Calculated properties

HfZrSSe<sub>3</sub> [Cm, monoclinic], free-standing 2D crystal, 2-layer slab
functional: rVV10
E<sub>vac</sub> − E<sub>CBM</sub>: 5.26 eV

Fe<sub>3</sub>Pt [R-3m, rhombohedral], Pd replacing Pt (Pd<sub>Pt</sub>), 1-in-8 replacement
functional: DFT (r2SCAN)
a-axis lattice constant: 8.319 Å
length of lattice vector c: 2.612 Å
average bond length at the dopant site (8 nearest neighbors): 2.564 Å
per-atom volume change ΔV/V<sub>0</sub>: -0.173 %

Mn3Fe4 [R3m]
functional: DFT (PBEsol)
remark: not the ground state
cell volume per atom: 10.1 A^3/atom

Ca2CoPt3Si4 [P-4m2], neutral Si vacancy (site 2 of 3), 30-atom cell
functional: hybrid DFT (HSE06)
remark: doubtful: the cells may be in different spin or electronic states, so their differences needn't come from the stated change
density of states within about 0.4 eV of the Fermi energy: 0.370 states/eV per atom
spin polarization near E<sub>F</sub>: 1.69 %
net spin magnetic moment per cell: 5.078 μB
maximum site-projected spin moment: 1.802 μB

Ag2Cr3TaS8 [R-3m], neutral Ag-on-S antisite (next to 1 Ag, 2 Cr and 1 Ta), 28-atom cell
functional: PBEsol+DMFT
largest long-lived d-shell local moment in the paramagnetic state: 3.249 μB
largest instantaneous d-shell magnetic moment: 3.466 μB

Zn3Mo2O9 [P21/m], Fe substituting for Mo (site 2 of 2), 1 in 4
functional: PBEsol+SOC
net spin magnetic moment per cell: 1.999 μB
maximum site-projected spin moment: 1.238 μB
max. abs. orbital moment on a single atom: 0.026 μB

AuO [C2/c, monoclinic]
functional: DFT (PBEsol)
density of states within about 0.4 eV of the Fermi energy: 0.259 states/eV per atom

SrPbTi<sub>2</sub>O<sub>6</sub> [C2/m, monoclinic]
functional: HISS
calculated maximum gap around the Fermi energy: 4.484 eV
calculated electronic gap between occupied and empty levels: 4.484 eV
experiment: Pb0.5Sr0.5TiO3 (alloy): optical gap = 3.55 eV (film)